Computed values

| compound | space group | experiment | functional | shear modulus G [GPa] | E-modulus [GPa] |
|---|---|---|---|---|---|
| tetragonal Be4MgSe5 | I-4 | - | r2SCAN+rVV10 | 43 | 107 |
| Ba2N | I4/mcm | - | r2SCAN+rVV10 | 7 | 17 |
| rhombohedral Sn2SbSe | R-3m | - | r2SCAN | 14 | 38 |
| cubic Cu3GeS4 | P-43m | - | r2SCAN+rVV10 | 11 | 29 |
| rhombohedral PaCe3Ba3KAs8 | R-3m | - | r2SCAN | 31 | 78 |
| hexagonal Rb2Te2 | P-62m | - | r2SCAN+rVV10 | 7 | 17 |
| triclinic AlAsO4 | P-1 | - | r2SCAN | 161 | 396 |
| 1T'''-MoS2 | P31m | MoS2 (phase not stated): Young's modulus = 270 GPa (ultrathin 2D layer) | r2SCAN+rVV10 | 35 | 86 |